Calculated properties

Calculations on the Mo-Ru-Co compound Mo<sub>4</sub>RuCo (R-3m, rhombohedral) (at 1.5 GPa) with DFT (LDA) yield an average DOS within approximately ±0.2 eV of the Fermi level of 1.363 states/eV per atom. Calculations on Pd3CoSe2Te2 (P3m1) with r²SCAN+rVV10 yield an average DOS within approximately ±0.2 eV of the Fermi level of 0.663 states/eV per atom. With DFT (LDA), we obtain for the Ta-Ru-Al compound TaRu<sub>2</sub>Al (P4/mmm, tetragonal) (+3.6% shear deformation between [100] and [001]) an average DOS within approximately ±0.2 eV of the Fermi level of 0.236 states/eV per atom, a Fermi velocity averaged over the Fermi surface of 4.984 10⁵ m/s, an elastic strain energy of 6.876 meV atom⁻¹ and a σ<sub>shear</sub> of 4.286 GPa. With DFT-PBE, we obtain for CrAl3 (Pm-3m) an average DOS within approximately ±0.2 eV of the Fermi level of 0.362 states/eV per atom, a Fermi velocity averaged over the Fermi surface of 5.772 10⁵ m/s, a degree of spin polarisation around E<sub>F</sub> of -3.24 % and a maximum site-projected spin moment of 2.352 μB.